When Hf2ZrNbO8 [Pmm2] (-2.4% biaxial strain in the (010) plane) is calculated with PBEsol+SOC (remark: doubtful), the near-Fermi-level density of states (DOS, window half-width ≈ 0.4 eV) is 0.244 states/eV per atom. When Re$_{2}$Nb$_{2}$Se$_{7}$Te [Pm, #6] ((001) plane strained biaxially by +1.5%) is calculated with PBE+D3(BJ), the near-Fermi-level density of states (DOS, window half-width ≈ 0.4 eV) is 0.554 states/eV per atom, the ΔE vs. the undeformed cell is 5.218 meV per atom and the direction-averaged in-plane stress σ$_{ip}$ (positive for tension) is 2.675 GPa. We ran PBEsol on Co$_{3}$Te$_{4}$ (cobalt telluride) [Fd$\bar{3}$m, #227] ((001) plane strained biaxially by +3%) and found that its near-Fermi-level density of states (DOS, window half-width ≈ 0.4 eV) is 0.706 states/eV per atom and its maximum spin magnetic moment on a single atom is 0.002 μ_B. When Co$_{2}$Sr$_{3}$Se$_{5}$Cl$_{2}$ [I4/mmm, #139] is calculated with revTPSS, the near-Fermi-level density of states (DOS, window half-width ≈ 0.4 eV) is 0.547 states/eV per atom. We ran WC on La$_{3}$Pt$_{2}$ intermetallic [R$\bar{3}$, #148] and found that its near-Fermi-level density of states (DOS, window half-width ≈ 0.4 eV) is 0.987 states/eV per atom. When W6Ir5Pt [Pmm2] (at 10 GPa) is calculated with PBE, the near-Fermi-level density of states (DOS, window half-width ≈ 0.4 eV) is 0.554 states/eV per atom. When MnFe$_{6}$Co intermetallic [I4/mmm, #139] is calculated with LDA, the near-Fermi-level density of states (DOS, window half-width ≈ 0.4 eV) is 1.203 states/eV per atom, the spin polarization ratio near the Fermi energy is 23.11 % and the maximum spin magnetic moment on a single atom is 2.162 μ_B. When Zr$_{2}$Al$_{3}$C$_{4}$ (zirconium aluminum carbide) [P6$_{3}$/mmc, #194] is calculated with PBEsol, the near-Fermi-level density of states (DOS, window half-width ≈ 0.4 eV) is 0.112 states/eV per atom.